* Ru atom inserted into amorphous ZrSiO4, net charge +4, mean of per-cell minimum-energy sites: r2SCAN (remark: a learned potential made the glass) Bader effective charge of Ru, positive for electron loss 1.86 e, total spin magnetic moment 3 μB
* interstitial H in amorphous In-Hf oxide (In:Hf = 5:1), 155-atom sample no. 6: r2SCAN (remark: a learned potential made the glass; not checked against measurements; the RPA puts such levels lower in energy; the trap may ionise in a larger cell) depth of the thermodynamic transition level ε(+1/-1) below the CBM, using the most stable site for each charge -0.93 eV